compound	case	theory	remark	result
Pca2_1 HfO2 (011) slab in vacuum (12 cation layers)	P along c, adsorption of 1 OH⁻ on the P+ surface and 1 H⁺ on the P− surface per 37 Å²	one-shot HSE06 on r2SCAN+rVV10 orbitals and geometries	this method missed its lab check; sensitive to the arrangement of H; the k-mesh can miss a band edge	ionisation energy (from the bulk band edge, polarization's positive face) 8.33 eV; ionisation energy (from the bulk band edge, polarization's negative face) 6.84 eV
a shorted capacitor of wurtzite GaN (0001) between Mo(110) electrodes	8 cation planes thick, bcc Mo strained to fit the film, abrupt single-domain model, planes counted from the interface that the polarization points away from	r2SCAN+rVV10	not checked against measurements	out-of-plane polar cation-anion offset in cation plane 7 0.65 Å; out-of-plane polar cation-anion offset in cation plane 8 0.71 Å
germanium-I	substitutional O impurity, N↑ − N↓ equivalent to 1 μB at q = -1 and 0 μB at q = -2	r2SCAN meta-GGA	it has rearranged away from the named sites; such energies were too low in their lab check	vertical photoionization energy (electron release from charge -2) 0.13 eV; vertical emission energy if radiative (hole capture at charge -2) 0.32 eV
gas-phase ion-pair formation e⁻ + GaMe2(OiPr) → GaMe(OiPr)⁺ + CH3⁻ + e⁻	-	PBE0-D3(BJ)//ωB97X-D3(BJ)	not checked against measurements	thermochemical threshold energy at 0 K 9.49 eV